DFT results

When atomic H adsorbed on fluorinated rutile GeO2(110), with 5.6 terminal F and 5.6 bridging F per nm² (adsorbate loading of 0.93 per nm²) is calculated with RPBE-D3//r2SCAN+rVV10 (remark: not checked against measurements; a self-trapped state could be lower; the gap nearly closes, so it's sensitive to the cell and method; depends on the slab's thickness), the energy of adsorption, negative when adsorption is favorable is -2.32 eV and the E(adsorbate/surface) − E(surface) − ½E(H$_2$) is -0.03 eV. When a lithium interstitial (Li$_\text{i}$) in polar orthorhombic HfO$_2$ [Pca2$_1$] is calculated with DD-RSH-CAM (remark: this charge state isn't settled), the nearest-neighbour Li–O distance, charge state -1 is 1.80 angstrom. When O_i in low-density a-InGaZnO$_4$ (ρ = 5.24 g/cm³) (at a site where it rests at charge 0 as a peroxide ion, with O bonded to Ga at 1.93 Å, In at 2.28 Å, and O bonded to Zn at 1.96 Å, In at 2.22 Å, Fermi level at the conduction band minimum, against ½O2) is calculated with r²SCAN (remark: a learned potential made the glass; not checked against measurements, and a related check on crystals missed; a single hole may be bound too weakly; one site in one model; a lower form of another sort isn't counted), the defect formation energy E^f[X^q] for q = -1 is 0.37 eV. When Si dangling bond back-bonded to two Si and one O near the Al$_2$O$_3$/Si(001) interface (0.6 Å into the Si from interface 1, the upper (001) face of Si against Al2O3, total charge 0, reaction: Si• + HF → Si-F + H) is calculated with LC-ωPBE + transition-state theory with a kT/h prefactor (remark: one path at one site in one model; a route with other bond changes is lower; the released atom ends up bonded, not free; not checked against measurements), the base-10 logarithm of the zero-point-corrected forward rate in s⁻¹ at 125 °C is -8.2, the base-10 logarithm of the zero-point-corrected forward rate in s⁻¹ at 400 °C is 0.7, the decadic logarithm of the ZPVE-corrected rate constant of the reverse reaction in s⁻¹ at 125 °C is -12.5 and the decadic logarithm of the ZPVE-corrected rate constant of the reverse reaction in s⁻¹ at 400 °C is -1.9. We ran RPBE//rev-vdW-DF2 on the reaction CH2C* → CH2* + C* on Rh(111) (remark: not checked against measurements) and found that its ΔE$_r$ (each adsorbed species calculated separately) is 0.62 eV. We ran PBEsol + Landauer transport on Mg substituting for Sc at the Σ5 (210)[001] symmetric tilt grain boundary in L12 Al$_3$Sc (number of solute atoms per unit GB area = 0.89 nm⁻²) (remark: the same calculation in r2SCAN missed its lab check on pure metals' clean boundaries; may not be converged) and found that its increase in resistance-area product over the clean boundary is 0.22 fΩ m², its area-specific resistance is 1.70 fΩ m², its mean electron reflection probability is 49.7 % and its Landauer conductance divided by cross-sectional area is 0.2914 ×10¹⁵ S/m². When the reaction O-H* + AlMe2(OiPr) → O-AlMe(OiPr)* + CH4 (AlMe2(OiPr) = isopropoxodimethylaluminium) at a full inhibitor layer of acetic acid (bound by AcOH + OH* → C2H3O2* + H2O; 3.4 per nm²), less one molecule per cell, on amorphous SiO$_2$ with 4.1 OH/nm² (1.45 nm² slab cell, gas phase at 10 Pa) is calculated with transition-state theory on optB88-vdW//r2SCAN+rVV10 (remark: not checked against measurements; one patch of a glass that a learned potential made; the slab has a lower form; with estimated vibrations), the log10 of net reaction events per site per second at 150 °C, disregarding competing reactions is 4.0, the log10 of net reaction events per site per second at 250 °C, disregarding competing reactions is 3.7 and the log10 of net reaction events per site per second at 350 °C, disregarding competing reactions is 2.8. When the gas-phase ion-pair formation e⁻ + MoO2Cl(OMe) → MoO2(OMe)⁺ + Cl⁻ + e⁻ is calculated with ωB97M-V//ωB97X-D3(BJ) (remark: not checked against measurements), the 0 K thermochemical threshold energy is 9.32 eV.